TaPtS2Se2 (Cm), sheet, 4 layers by DFT (r2SCAN) -> calculated E_g 0.00 eV
intermetallic LaNiBi (No. 216) by DFT (PBEsol) -> incompressibility 81 GPa